Computed values

At the r2SCAN+U level, orthorhombic BaBi4Ti4O15 (Cmc21, no. 36) shows a bulk elastic modulus of 81 GPa.
At the PBEsol, for its lowest face level, ordered Ta2W9As0.5P0.5 (P4mm, no. 99) shows a surface energy γ of 0.82 J/m^2 and a work function Φ of 4.54 eV.
At the a search for surface states (r2SCAN) level, SiTe3O8 (Ia-3, no. 206) (face: (1 0 0)) (remark: a learned potential puts a cut that couldn't be used 0.64 J/m² lower) shows a calculated portion of the bandgap spanned by surface states of 1.75 eV, a calculated extension of filled surface states into the gap from the valence band edge of 0.55 eV and a calculated in-gap extent of unoccupied surface states below the bulk CBM of 1.20 eV.
According to r2SCAN, the (101) facet of PbSm2ZrO7 (lead samarium zirconium oxide) (P4122, no. 91) (remark: may be polar) has a surface formation energy of 1.04 J/m^2.
At the PBEsol level, the (11-1) facet of La-Au-Ga compound La4Au9Ga24 (C2/m, no. 12) shows an electron work function of 4.44 eV.
At the r2SCAN level, the (12-32) surface of Ti6Ru7Al (R-3) shows a surface formation energy of 3.07 J/m^2.
According to r2SCAN, Fe4Co3Ir (Im-3m) has a ρ of 10.12 g/cm^3, an energy above the convex hull of competing phases of 19 meV per atom, a cohesive energy of 5.19 eV/atom and a total DOS at the Fermi energy of 0.50 per eV per atom.
According to r2SCAN+rVV10, TlGd4Al3Ta2O16 (Pc, no. 7) has a G of 61 GPa and an elastic modulus of 155 GPa.
At the r2SCAN level, the (321) facet of Y4Ge3 (yttrium germanide) (I-43d, no. 220) shows a surface formation energy of 1.30 J/m^2.
At the DD-r2SCANH with spin-orbit coupling level, AgCu2TaS4 (silver copper tantalum sulfide) (P-42m, no. 111) shows a DD-r²SCANH Eg(min. direct) − Eg(fundamental) of 0.57 eV.
At the r2SCAN level, CaPbAlTaO6 (R3, no. 146) shows an E_f of -2.87 eV/atom.
At the r2SCAN level, the wadeite-type K2TiSi3O9(10-10) surface shows a surface formation energy of 0.91 J/m^2.
At the RPBE level, the (001) facet of Ta2Ru3Te (tantalum ruthenium telluride) (I4/mmm, no. 139) (slab: large) shows a RPBE-calculated hydrogen adsorption energy ΔE_H* of 0.34 eV, a DFT-RPBE OOH adsorption energy of 4.55 eV and an energy of adsorption of H minus that of OOH using the Hammer–Hansen–Nørskov revised PBE (RPBE) functional of -4.22 eV.
According to r2SCAN+rVV10, CsRb(SH)(SeH) (P21/m, no. 11) has a net magnetization of 0.00 μB per atom.
According to r2SCAN, LiCa4B3N6 (Im-3m, no. 229) has a calculated minimum vertical gap between the valence and conduction bands of 3.54 eV.
According to r2SCAN, the Au-Zn compound Au5Zn (R32, no. 155) has a calculated electronic band gap of 0.00 eV.
At the r2SCAN+U level, Ni8Nb15MoO48 (nickel niobium molybdenum oxide) (P1, no. 1) shows a ρ of 5.62 g/cm^3 and an energy above the convex hull of competing phases of 3 meV per atom.
According to r2SCAN, Ba2Gd5Sb3Te4 (P3m1) (remark: the magnetic order is undecided) has a net magnetization of 0.55 μB per atom.
At the r2SCAN level, ordered In0.5GaAl0.5O3 (C2/m, no. 12) shows an atomic volume of 11.0 Å3/atom.
According to r2SCAN+rVV10, the (01-18) surface of LaCu3 (R-3m) has a surface formation energy of 1.39 J/m^2.
According to r2SCAN, the (31-2) facet of MgMo3B8 (magnesium molybdenum boride) (C2/m, no. 12) has an electron work function of 4.42 eV.
At the r2SCAN+rVV10 level, Ge4Re3Te3 (Im-3m) shows an atomic volume of 19.0 Å3/atom.
According to HSE06, HgMo7Si14N28 (P-6) has a calculated electronic band gap Eg with SOC included of 2.32 eV.
According to PBEsol, the FeB-type ZrSi(001) surface has an electron work function of 3.61 eV.